Calculated properties

Compound; Space group; System; Functional; Remark; Result
PtPd3Cu3; R-3; -; r2SCAN; -; density of electronic states g(E) within roughly 0.4 eV on either side of the Fermi level 0.877 states/eV per atom
Sc3ZrSn2; P-4m2; neutral Zr vacancy, 24-atom cell; PBEsol; -; density of electronic states g(E) within roughly 0.4 eV on either side of the Fermi level 1.028 states/eV per atom
Y2Pd2Pt4Si; C2/m; -; r2SCAN; -; density of electronic states g(E) within roughly 0.4 eV on either side of the Fermi level 0.296 states/eV per atom
Sc4Ag2ZnGa; R-3m; -; r2SCAN; -; density of electronic states g(E) within roughly 0.4 eV on either side of the Fermi level 0.780 states/eV per atom
Y8Sn5Bi; I-4; -; r2SCAN; -; density of electronic states g(E) within roughly 0.4 eV on either side of the Fermi level 0.652 states/eV per atom
gamma-trititanium pentoxide; -; -; mTASK; doubtful: the average over energy may be far from the value at the Fermi level itself, and can even change the other way; density of electronic states g(E) within roughly 0.4 eV on either side of the Fermi level 0.558 states/eV per atom
LaCoZn; P31m; neutral Ar interstitial, 27-atom cell; HSEsol; -; density of electronic states g(E) within roughly 0.4 eV on either side of the Fermi level 0.485 states/eV per atom
Fe2NiAl3; P4/mmm; Ga on the Al site (next to 6 Al, 4 Fe and 4 Ni), 1 in 12; PBEsol; -; "density of electronic states g(E) within roughly 0.4 eV on either side of the Fermi level 0.800 states/eV per atom; spin polarization near EF -36.61 %; total spin moment ms of the cell 3.451 μB; largest atomic spin magnetic moment 0.475 μB"
K2LaRuO6; Fm-3m; Rb on the K site, 1 in 6; SG4; -; density of electronic states g(E) within roughly 0.4 eV on either side of the Fermi level 0.479 states/eV per atom
HfNb2Ir9; P-3m1; -; AM05; -; "density of electronic states g(E) within roughly 0.4 eV on either side of the Fermi level 0.488 states/eV per atom; formation energy referenced to the Pm-3m phases of NbIr3 and HfIr3 -14.04 meV atom⁻¹"
CuMnBr6; C2/m; neutral Br interstitial, 24-atom cell; r²SCAN+rVV10; -; "density of electronic states g(E) within roughly 0.4 eV on either side of the Fermi level 0.517 states/eV per atom; spin polarization near EF 9.52 %; total spin moment ms of the cell 11.75 μB; largest atomic spin magnetic moment 3.437 μB"
Ba2IrO4; I4/mmm; -; r²SCAN+SOC; -; density of electronic states g(E) within roughly 0.4 eV on either side of the Fermi level 0.378 states/eV per atom
ScTaCr4; F-43m; Mo substituting for Ta, 25% Mo; HSE06; -; density of electronic states g(E) within roughly 0.4 eV on either side of the Fermi level 0.376 states/eV per atom
HfNbPtS6; P3m1; neutral S-on-Hf antisite defect, 36-atom cell; rVV10; -; density of electronic states g(E) within roughly 0.4 eV on either side of the Fermi level 0.253 states/eV per atom
VFe2Pd6; Fmmm; -; BEEF-vdW; doubtful; "density of electronic states g(E) within roughly 0.4 eV on either side of the Fermi level 0.809 states/eV per atom; spin polarization near EF -52.29 %; largest atomic spin magnetic moment 2.984 μB"
Sc3HfC2Sb2; P3m1; -; HSE06; -; density of electronic states g(E) within roughly 0.4 eV on either side of the Fermi level 0.377 states/eV per atom
SrMg6Zn4; P-6m2; -; N12; -; density of electronic states g(E) within roughly 0.4 eV on either side of the Fermi level 0.381 states/eV per atom
Ni3CuAl4; Pmmm; neutral Ni-on-Cu antisite defect, 32-atom cell; HSE06; -; density of electronic states g(E) within roughly 0.4 eV on either side of the Fermi level 0.256 states/eV per atom
Mg15Si; P-6m2; neutral Mg vacancy (site 3 of 5), 48-atom cell; r2SCAN; doubtful; density of electronic states g(E) within roughly 0.4 eV on either side of the Fermi level 0.363 states/eV per atom
Zr4FeNi; I422; Co on the Ni site, 1 in 4; r²SCAN+rVV10; -; density of electronic states g(E) within roughly 0.4 eV on either side of the Fermi level 1.003 states/eV per atom
VW2Si6; C222; neutral vanadium vacancy, 36-atom cell; PBEsol; -; density of electronic states g(E) within roughly 0.4 eV on either side of the Fermi level 0.301 states/eV per atom
W3Ru; Pm-3n; Zr on the W site, 1 in 24; r²SCAN+SOC; -; density of electronic states g(E) within roughly 0.4 eV on either side of the Fermi level 0.882 states/eV per atom
V4CrMn; P4/mmm; neutral Cr-on-vanadium antisite defect (next to 4 Cr, 1 Mn and 9 V), 24-atom cell; HSE06; -; density of electronic states g(E) within roughly 0.4 eV on either side of the Fermi level 0.588 states/eV per atom
Cu2Sn; P4/nmm; In substituting for Sn, 1 in 8; r2SCAN; -; density of electronic states g(E) within roughly 0.4 eV on either side of the Fermi level 0.306 states/eV per atom